- aqueous cleavage of the Si-O bond of Si(OSi(OH)3)2(OH)-OSi(OH)3 (a cluster model of SiO2) by HF, 1 M etchant, 3 more waters treated explicitly, associative channel: r²SCAN-D4/SMD//B3LYP-D4 (remark: this method missed its lab check; the change with temperature is unreliable) log10 of the reaction rate per bond in 1/s from the Eyring equation at 80 °C with 1 M etchant 3.2
- the aqueous oxidation of the Si-Si bond of SiH2(SiH3)-SiH3 (a cluster model of silicon) by H2O2 with HF, 3 further explicit waters, etchant at 1 mol/L, its parts already together, one-step oxidation: r²SCAN-D4/SMD//B3LYP-D4 (remark: this method missed its lab check; the change with temperature is unreliable) log10 of the Eyring rate constant per bond (s⁻¹) at 80 °C and 1 M preassociated etchant -0.4
- the aqueous cleavage of the Si-Si bond of Si(OSiH3)(SiH3)2-SiH3 (a cluster model of silicon under its native oxide) by F⁻, 3 further explicit waters, etchant at 1 mol/L, associative path: ωB97M-V/C-PCM//B3LYP-D4 (remark: this method missed its lab check; the change with temperature is unreliable) log10 of the reaction rate per bond in 1/s from the Eyring equation at 80 °C with 1 M etchant -1.1
- the aqueous cleavage of the Si-N bond of SiF3-NHSiH3 (a cluster model of silicon nitride) by HF, 3 further explicit waters, etchant at 1 mol/L, associative path: LC-ωPBE-D3(BJ)/SMD//B3LYP-D4 (remark: this method missed its lab check; the change with temperature is unreliable; ωB97M-V's Si-N barriers are far below those from measured etch rates) log10 of the reaction rate per bond in 1/s from the Eyring equation at 80 °C with 1 M etchant 5.9
- aqueous-phase water attack that breaks the Si-N bond of the Si oxynitride model cluster Si(OSiH3)2(NH2)-NHSiH3, neat H₂O, associative path, 3 added explicit H₂O: ωB97M-V/C-PCM//B3LYP-D4 (remark: this method missed its lab check; the change with temperature is unreliable; ωB97M-V's Si-N barriers are far below those from measured etch rates) lg(k/s⁻¹) per bond from Eyring theory in pure H2O at 80 °C -2.8, lg(k/s⁻¹) per bond from Eyring theory in pure H2O at 160 °C -2.0
- aqueous Si-O bond breaking by two HF etchant molecules in the Si(CH3)(OH)2-OSiH3 cluster model of low-k carbon-doped oxide, with 3 extra water molecules treated explicitly, 1 mol L⁻¹ preassembled etchant, via an associative pathway: r²SCAN-D4/SMD//B3LYP-D4 (remark: this method missed its lab check; the change with temperature is unreliable) log10 of the Eyring rate constant per bond (s⁻¹) at 80 °C and 1 M preassociated etchant 1.5
- oxidation of the Ga–P bond in the GaP cluster model Ga(OH)2(H2O)-PH2 by H2O2 in aqueous solution, 3 additional explicit water molecules, 1 M etchant, stepwise oxidation: PBE0-D3(BJ)/SMD//B3LYP-D4 (remark: this method missed its lab check; the change with temperature is unreliable; the metal has fewer neighbors than in many solids, so may react far more easily than its film; the metal may hold too few waters; ωB97M-V's barriers on metals are below measured ones) log10 of the reaction rate per bond in 1/s from the Eyring equation at 80 °C with 1 M etchant -2.1
- the aqueous cleavage of the Si-O bond of Si(OH)2F-OSiH3 (a cluster model of SiO2) by F⁻, 3 further explicit waters, etchant at 1 mol/L, associative path: r²SCAN-D4/SMD//B3LYP-D4 (remark: this method missed its lab check; the change with temperature is unreliable) log10 of the reaction rate per bond in 1/s from the Eyring equation at 80 °C with 1 M etchant 4.2
- aqueous cleavage of the Si-O bond of SiF3-OSO2OH (a cluster model of SiO2 in sulfuric acid) by acid hydrolysis with H3O⁺, 1 M etchant, 3 more waters treated explicitly, associative channel: PBE0-D3(BJ)/SMD//B3LYP-D4 (remark: this method missed its lab check; the change with temperature is unreliable; a lower path may exist; probably too high, as the hydronium must stay beside the bond) log10 of the reaction rate per bond in 1/s from the Eyring equation at 80 °C with 1 M etchant 8.1, log10 of the reaction rate per bond in 1/s from the Eyring equation at 160 °C with 1 M etchant 6.9
- silicon oxidation by aqueous H2O2 in the cluster approximation (Si-Si bond of Si(SiH3)2(OH)-SiH3), 2 additional explicit water molecules, 1 M etchant, stepwise oxidation: r²SCAN-D4/SMD//B3LYP-D4 (remark: this method missed its lab check; the change with temperature is unreliable) log10 of the reaction rate per bond in 1/s from the Eyring equation at 80 °C with 1 M etchant 0.3
- aqueous Si-N bond scission in Si(NH2)F2-NH2 (a cluster representing silicon nitride) by HF in the presence of H3O⁺, with 3 extra water molecules treated explicitly, 1 mol L⁻¹ preassembled etchant, via an associative pathway: PBE0-D3(BJ)/SMD//B3LYP-D4 (remark: this method missed its lab check; the change with temperature is unreliable; ωB97M-V's Si-N barriers are far below those from measured etch rates) log10 of the Eyring rate constant per bond (s⁻¹) at 80 °C and 1 M preassociated etchant 1.9
- aqueous cleavage of the B-O bond of [B(OH)3-OSiH3]⁻ (a cluster model of borosilicate glass) by HF with H3O⁺, 3 further explicit waters, etchant at 1 mol/L, its parts already together, dissociative path: ωB97M-V/C-PCM//B3LYP-D4 (remark: this method missed its lab check; the change with temperature is unreliable) log10 of the Eyring rate constant per bond (s⁻¹) at 80 °C and 1 M preassociated etchant 7.2
- Ge-Ge bond cleavage by HF in the germanium cluster model Ge(GeH3)2F-GeH3 in water, direct reaction in 1 M etchant without forming an adduct, 3 extra explicit solvent waters: r²SCAN-D4/SMD//B3LYP-D4 (remark: this method missed its lab check; the change with temperature is unreliable; ωB97M-V's barriers for Ge and SiGe are far above those from measured etch rates) log10 of the reaction rate per bond in 1/s from the Eyring equation at 80 °C with 1 M etchant -9.3
- wet-etch reaction in which liquid water breaks the Ge-Ge bond of germanium modeled as a GeH(GeH3)(OH)-GeH3 cluster, extra explicit H2O: 3, medium: pure water, mechanism: direct with no adduct: PBE0-D3(BJ)/SMD//B3LYP-D4 (remark: this method missed its lab check; the change with temperature is unreliable; ωB97M-V's barriers for Ge and SiGe are far above those from measured etch rates) lg(k/s⁻¹) per bond from Eyring theory in pure H2O at 80 °C -9.3, lg(k/s⁻¹) per bond from Eyring theory in pure H2O at 160 °C -6.6
- rupture of the Ge–H bond in GeH(GeH3)2-H (a cluster representing germanium) on reaction with HF2⁻ in aqueous medium, direct reaction in 1 M etchant without forming an adduct, 4 extra explicit solvent waters: LC-ωPBE-D3(BJ)/SMD//B3LYP-D4 (remark: this method missed its lab check; the change with temperature is unreliable; ωB97M-V's barriers for Ge and SiGe are far above those from measured etch rates) log10 of the reaction rate per bond in 1/s from the Eyring equation at 80 °C with 1 M etchant -8.8
- Si–Si oxidation by ClO⁻(aq) in silicon modeled as the SiH2(SiH3)-SiH3 cluster, 3 additional explicit water molecules, 1 M etchant, stepwise oxidation: ωB97M-V/C-PCM//B3LYP-D4 (remark: this method missed its lab check; the change with temperature is unreliable) log10 of the reaction rate per bond in 1/s from the Eyring equation at 80 °C with 1 M etchant 2.7